Computed values

[r2SCAN meta-GGA] trigonal GaHPRb (space group P3m1): vib. free energy (50 K) = 71 meV atom⁻¹, vib. free energy (100 K) = 67 meV atom⁻¹, vib. free energy (200 K) = 50 meV atom⁻¹, vib. free energy (298 K) = 24 meV atom⁻¹, vib. free energy (600 K) = -90 meV atom⁻¹, vib. free energy (1000 K) = -295 meV atom⁻¹
[r2SCAN meta-GGA] tetragonal Al2OSi (space group I-42d): vib. free energy (50 K) = 57 meV atom⁻¹, vib. free energy (100 K) = 56 meV atom⁻¹, vib. free energy (200 K) = 46 meV atom⁻¹, vib. free energy (298 K) = 28 meV atom⁻¹, vib. free energy (600 K) = -64 meV atom⁻¹, vib. free energy (1000 K) = -243 meV atom⁻¹
[r2SCAN meta-GGA] Ni2HfSb (space group P63/mmc): vib. free energy (50 K) = 27 meV atom⁻¹, vib. free energy (100 K) = 23 meV atom⁻¹, vib. free energy (200 K) = 2 meV atom⁻¹, vib. free energy (298 K) = -30 meV atom⁻¹, vib. free energy (600 K) = -171 meV atom⁻¹, vib. free energy (1000 K) = -418 meV atom⁻¹
[r2SCAN meta-GGA] tetragonal Al4Co3Fe (space group P4/mmm): vib. free energy (50 K) = 51 meV atom⁻¹, vib. free energy (100 K) = 50 meV atom⁻¹, vib. free energy (200 K) = 42 meV atom⁻¹, vib. free energy (298 K) = 24 meV atom⁻¹, vib. free energy (600 K) = -69 meV atom⁻¹, vib. free energy (1000 K) = -250 meV atom⁻¹